Formula	Case	Method	Remark	O 1s binding energy shift without final-state effects, relative to the O average in the defect-free film [eV]	Initial-state chemical shift of the O 1s XPS binding energy from the same atom's defect-free value [eV]
amorphous In-Ga-O with In:Ga = 1:2	O atom (bonded to 2 In and 1 Ga; 3.73 Å from the defect) at an O vacancy (charge 0; the missing O was bonded to 2 In and 1 Ga; nearest metals Ga at 1.5 Å, In at 1.8 Å, In at 2.3 Å, Ga at 3.4 Å and Ga at 3.4 Å)	DFT-r2SCAN	not checked against measurements; a learned potential made the glass; with the core hole its sign may differ	-0.61	0.02
amorphous In-Ga-O with In:Ga = 2:1	O atom (bonded to 1 In and 2 Ga; 3.11 Å from the defect) at interstitial H (charge -1; as H on metal; nearest metals Ga at 1.6 Å, In at 2.3 Å, In at 2.9 Å, In at 3.5 Å and In at 3.6 Å)	DFT-r2SCAN	not checked against measurements; a learned potential made the glass; usually not the lowest form at this charge; includes a lasting rearrangement of the glass; without the cell's charged background, about 0.2 eV higher per unit of positive charge; with the core hole its sign may differ	-0.03	0.23
amorphous Ga-Zn oxide (Ga:Zn = 1:5)	O atom (bonded to 1 Ga and 3 Zn; 3.58 Å from the defect) at an O vacancy with one H 2.4 Å away (charge -1; as H on metal; the missing O was bonded to 4 Zn; the metals nearest to the vacant site are Zn at 1.6 Å, Zn at 1.6 Å, Zn at 1.8 Å, Zn at 2.3 Å and Zn at 3.2 Å)	DFT-r2SCAN	not checked against measurements; a learned potential made the glass; the structure isn't a minimum in HSE06; it may ionize in a larger cell; metals trap two of the electrons, and in HSE06 such forms are almost never as stable as charge +1; without the cell's charged background, about 0.2 eV higher per unit of positive charge; with the core hole its sign may differ	0.06	-0.12
a-In–Ga–Zn–O with cation ratio In:Ga:Zn = 2:3:1	O atom (bonded to 1 In and 2 Zn; 3.09 Å from the defect) at an O vacancy (charge +2; the missing O was bonded to 2 In and 2 Ga; nearest metals Ga at 2.4 Å, In at 2.5 Å, Ga at 2.6 Å, In at 2.9 Å and In at 3.6 Å)	DFT-r2SCAN	not checked against measurements; a learned potential made the glass; without the cell's charged background, about 0.2 eV higher per unit of positive charge; with the core hole its sign may differ	-0.30	0.51
amorphous In-Ga-O with In:Ga = 3:1	O atom (bonded to 4 In; 3.14 Å from the defect) at an O vacancy (charge +2; the missing O was bonded to 3 In and 1 Ga; nearest metals Ga at 2.0 Å, In at 2.3 Å, In at 2.7 Å, In at 2.8 Å and In at 3.1 Å)	DFT-r2SCAN	not checked against measurements; a learned potential made the glass; without the cell's charged background, about 0.2 eV higher per unit of positive charge; with the core hole its sign may differ	0.38	-0.03
a-In–Ga–Zn–O with cation ratio In:Ga:Zn = 2:1:1	O atom (bonded to 2 In and 2 Zn; 3.97 Å from the defect) at an O vacancy holding one H (charge -1; as H on metal; the missing O was bonded to 2 In and 1 Ga; nearest metals In at 2.0 Å, In at 2.1 Å, Ga at 2.1 Å, Zn at 2.7 Å and Zn at 3.2 Å)	DFT-r2SCAN	not checked against measurements; a learned potential made the glass; it may ionize in a larger cell; metals trap two of the electrons, and in HSE06 such forms are almost never as stable as charge +1; without the cell's charged background, about 0.2 eV higher per unit of positive charge; with the core hole its sign may differ	-0.43	0.01
amorphous In-Zn-O with In:Zn = 2:1	O atom (bonded to 4 In; 3.32 Å from the defect) at interstitial H (charge +1; as a hydroxyl; nearest metals Zn at 2.4 Å, In at 2.6 Å, Zn at 2.8 Å, In at 2.9 Å and In at 2.9 Å)	DFT-r2SCAN	not checked against measurements; a learned potential made the glass; without the cell's charged background, about 0.2 eV higher per unit of positive charge; with the core hole its sign may differ	0.24	0.13
a-In–Ga–Zn–O with cation ratio In:Ga:Zn = 3:1:2	O atom (bonded to 1 In, 1 Ga and 1 Zn; 2.86 Å from the defect) at an O vacancy holding two H (charge 0; as two H on metals; the missing O was bonded to 1 In and 2 Zn; nearest metals Zn at 2.0 Å, In at 2.0 Å, Zn at 2.3 Å, In at 3.2 Å and Ga at 3.5 Å)	DFT-r2SCAN	not checked against measurements; a learned potential made the glass; with the core hole its sign may differ	-0.08	-0.01